Simulation summary

formula	case	theory	remark	transition-state energy relative to that on the clean surface, both referenced to the gas phase [eV]
the reaction Mo(N(CH3)2)4* → Mo(N(CH3)2)3* + N(CH3)2* on Mo(110) precovered with 11.4 Si per nm²	1.75 nm² cell	rev-vdW-DF2	this method missed its lab check on clean surfaces' barriers; the surface itself rearranges; DFT didn't follow the whole path; it binds differently on the clean surface	2.76